DFT results

CmAs, thin (001)-oriented layer, thickness ≈ 12 Å
functional: HSE06
calculated energy band gap: 0.00 eV

K2BaMo2O8 [#166], Nb_Mo defect, 1-in-4 replacement
functional: WC
net spin magnetisation per cell: 1 Bohr magnetons
largest local magnetic moment (spin contribution): 0.282 Bohr magnetons